compound, system, theory, remark, result
"amorphous mixed oxide of indium, gallium and zinc in the atomic proportions 1:1:2", "Zn atom (bonded to 4 O; 3.31 Å from the defect) at interstitial H (charge +1; as a hydroxyl; nearest metals Ga at 2.5 Å, Zn at 2.6 Å, Ga at 2.7 Å, In at 2.7 Å and In at 2.8 Å)", HSE06 on r2SCAN geometries, "such values missed their lab check; a learned potential made the glass; includes a lasting rearrangement of the glass; the sign means little, as η is near 1", C_Q (e²qQ/h) of ⁶⁷Zn -21.6 MHz
"amorphous mixed oxide of indium, gallium and zinc in the atomic proportions 1:3:6", "Zn atom (bonded to 4 O; 3.19 Å from the defect) at an O vacancy holding two H (charge +2; as one H on metal and a hydroxyl; the missing O was bonded to 1 Ga and 3 Zn; nearest metals Ga at 1.6 Å, Zn at 2.1 Å, Zn at 2.1 Å, Zn at 2.6 Å and In at 3.4 Å)", LAK on r2SCAN geometries, such values missed their lab check; a learned potential made the glass, C_Q (e²qQ/h) of ⁶⁷Zn 31.0 MHz
"amorphous mixed oxide of indium, gallium and zinc in the atomic proportions 2:1:3", "Zn atom (bonded to 5 O; to 6 O without the defect; 2.38 Å from the defect) at an O vacancy (charge +2; the missing O was bonded to 2 In and 2 Zn; nearest metals Zn at 2.1 Å, In at 2.3 Å, In at 2.3 Å, Zn at 2.4 Å and Zn at 3.5 Å)", LAK on r2SCAN geometries, such values missed their lab check; a learned potential made the glass, C_Q (e²qQ/h) of ⁶⁷Zn -22.4 MHz
amorphous Ga-Zn oxide (Ga:Zn = 1:1), "Zn atom (neighbours O at 1.86, 1.90, 1.99 and 2.21 Å; nearest metal Zn at 2.68 Å; 2.4 Å from the defect) at interstitial H (charge +1; as a hydroxyl; nearest metals Zn at 2.4 Å, Zn at 2.4 Å, Zn at 2.4 Å, Zn at 2.7 Å and Ga at 2.7 Å)", r2SCAN, such values missed their lab check; a learned potential made the glass, C_Q (e²qQ/h) of ⁶⁷Zn 32.9 MHz; η (EFG) 0.46
amorphous In-Zn oxide (In:Zn = 1:5), "Zn atom (bonded to 4 O; 3.78 Å from the defect) at interstitial H (charge -1; as a hydroxyl; nearest metals Zn at 2.4 Å, Zn at 2.4 Å, In at 2.6 Å, Zn at 2.7 Å and In at 2.9 Å)", HSE06 on r2SCAN geometries, "such values missed their lab check; a learned potential made the glass; it may ionize in a larger cell; metals trap two of the electrons, and in HSE06 such forms are almost never as stable as charge +1", C_Q (e²qQ/h) of ⁶⁷Zn 12.6 MHz
amorphous gallium-zinc oxide (1:5 Ga:Zn), "Zn atom (bonded to 5 O; 3.86 Å from the defect) at interstitial H (charge -1; as a hydroxyl; nearest metals Zn at 2.4 Å, Zn at 2.5 Å, Zn at 2.5 Å, Zn at 2.8 Å and Zn at 3.1 Å)", HSE06 on r2SCAN geometries, "such values missed their lab check; a learned potential made the glass; it may ionize in a larger cell; metals trap two of the electrons, and in HSE06 such forms are almost never as stable as charge +1", C_Q (e²qQ/h) of ⁶⁷Zn -26.2 MHz
amorphous In-Ga-Zn oxide (In:Ga:Zn = 3:2:1), "Zn atom (neighbours O at 2.03, 2.05, 2.07, 2.29 and 2.31 Å; H at 1.69 Å; nearest metal Zn at 2.77 Å; 1.69 Å from the defect) at an O vacancy holding one H (charge -1; as H on metal; the missing O was bonded to 1 In, 2 Ga and 1 Zn; nearest metals Ga at 1.8 Å, In at 1.9 Å, Ga at 2.3 Å, Zn at 2.3 Å and Ga at 3.5 Å)", r2SCAN, "such values missed their lab check; a learned potential made the glass; metals trap two of the electrons, and in HSE06 such forms are almost never as stable as charge +1", C_Q (e²qQ/h) of ⁶⁷Zn -7.8 MHz; η (EFG) 0.72
amorphous In-Ga-Zn oxide (In:Ga:Zn = 2:3:1), "Zn atom (bonded to 4 O; to 5 O without the defect; 2.57 Å from the defect) at an O vacancy with one H 3.0 Å away (charge -1; as H on metal; the missing O was bonded to 2 Ga and 1 Zn; the metals nearest to the vacant site are Zn at 1.8 Å, In at 2.0 Å, In at 2.5 Å, Ga at 3.3 Å and Ga at 3.5 Å)", HSE06 on r2SCAN geometries, "such values missed their lab check; a learned potential made the glass; metals trap two of the electrons, and in HSE06 such forms are almost never as stable as charge +1; includes a lasting rearrangement of the glass", C_Q (e²qQ/h) of ⁶⁷Zn 11.2 MHz